| Compound | Space group | Case | Functional | Remark | Result |
|---|---|---|---|---|---|
| Rb₂GdScO₄ | P2/m, monoclinic | - | r2SCAN+U ΔSCF, scaled to measurement | - | estimated lowest 4f→5d absorption energy of Ce³⁺ 1.97 eV |
| Y₁₀Hf₁₃N₂₄ | P3̄m1, trigonal | - | r²SCAN | - | E_f -1.95 eV/atom |
| TbPtGe | Pnma, orthorhombic | - | r²SCAN | - | E_f -1.24 eV/atom |
| La₂Pd₄Zn₃ | Cmce, orthorhombic | - | RPBE | - | H adsorption energy (RPBE) -0.47 eV; E_ads of CO (RPBE) -1.21 eV; ΔE_H* − ΔE_CO* from RPBE 0.74 eV |
| Hf26N35 | C2/m | interstitial H | r²SCAN | - | single-atom hydrogen binding energy in the host 1.92 eV; relaxation volume of one H interstitial 1.9 Å3; difference in total cell magnetic moment (with minus without one interstitial H atom) 0.00 μB |
| Hf₂ZrSe₆ | P3̄m1, trigonal | - | r2SCAN+D4 | - | E_f -1.56 eV/atom |
| Sr₃PtHf₂O₉ | Cmcm, orthorhombic | - | r²SCAN | - | magnetization M 0.00 μB per atom |
| Ca₁₃Pb₂Ti₁₅Tc₂O₄₈ | P1, triclinic | - | r²SCAN | - | V/N 11.3 Å^3/atom |
| YNi₇O₁₂ | Im3̄, cubic | - | r²SCAN | - | E_f -1.40 eV/atom |
| MnIn₁₄GeTe₈Se₁₆ | P1, triclinic | - | r2SCAN+rVV10 | - | E_f -0.55 eV/atom |
| NaCuCdSiSe4 | I-4 | - | HSE06 | - | computed E_g (direct) 2.13 eV; computed E_g^SOC 2.09 eV |
| LuCo₂P₂(103) surface | I4/mmm, tetragonal | - | r²SCAN | - | surface energy per unit area 1.46 J/m² |
| Hf3TaWSi3N | P-31m | (3-1-21) surface | r²SCAN | - | surface energy per unit area 2.46 J/m² |
| Sr₆Bi₂Mg₂Te₅ | R3̄m, rhombohedral | - | r2SCAN+rVV10 | - | magnetization M 0.00 μB per atom |
| HoNbO4 | C2/c | - | r²SCAN | - | shear modulus 66 GPa; Young modulus 173 GPa |
| Sn₂(CN₂)₃ | R3c, rhombohedral | - | r²SCAN | - | E_f 0.16 eV/atom |
| TbCoGe₂ | Cmcm, orthorhombic | - | r²SCAN | 4f moments left out | magnetization M 0.00 μB per atom |
| AcAsS | C2/m, monoclinic | - | r²SCAN | - | ρ_calc 6.93 g/cm³; E_hull (compound itself excluded from the hull) -86 meV atom⁻¹; cohesive energy per atom 5.02 eV/atom |
| Ba₂Zr₁₁ZnAl₂Bi₂ | I4/mmm, tetragonal | - | r²SCAN | - | shear modulus 27 GPa; Young modulus 64 GPa |
| MgBeTe2 | Pna21 | Li on Be's site | the study of a defect (r2SCAN, against HSE06's band edges, with one trapped carrier's self-interaction removed) | - | defect formation energy (DFE) with E_F at the center of the band gap, under defect-favoring growth conditions -0.28 eV |
| LuPd₇(111) surface | Fm3̄m, cubic | - | r²SCAN | - | surface energy per unit area 1.51 J/m² |
| Cs₂Mg₂PtTiSb₂O₁₂ | P1̄, triclinic | - | HSE06 | - | computed energy gap 3.29 eV |
| TaRe₄C₃ | P6̄m2, hexagonal | - | r²SCAN | - | shear modulus 241 GPa; Young modulus 599 GPa |
| L21 Fe₂TiAl(100) surface | - | - | r²SCAN | - | surface energy per unit area 1.99 J/m² |
| Ta₇WSi₁₆(101) surface | P222, orthorhombic | - | RPBE | - | H adsorption energy (RPBE) -0.14 eV; N adsorption energy (RPBE) -0.58 eV; DFT-RPBE ΔΔE_ads(H − N) 0.44 eV |
| Sc₄Hf₃S₁₂ | C2/m, monoclinic | element: S | r2SCAN+D4 | - | S vacancy formation energy E_vac at the surface 4.07 eV |
| Li₆Ba₈Mg₂NF₂₃ | Pmmn, orthorhombic | - | r²SCAN | - | bulk elastic modulus 79 GPa |
| ZnSc₂GeS₆ | P2₁/c, monoclinic | - | r²SCAN | - | E_f -1.38 eV/atom |
| KBa₆CaBi₃Te₃(022̄1) surface | R3, rhombohedral | - | r2SCAN+rVV10 | - | surface energy per unit area 0.56 J/m² |
| LiZn₂VMoO₈ | R3, rhombohedral | - | r²SCAN | - | V/N 14.8 Å^3/atom |
| HfVSi₂ | Pbam, orthorhombic | - | r²SCAN | - | largest local moment 0.65 μB; spontaneous magnetization 0.06 T; magnitude of the spin polarization at the Fermi level 19 % |
| TiTa₄N₅(101̄5) surface | P6̄2m, hexagonal | - | r²SCAN | - | work function 3.88 eV |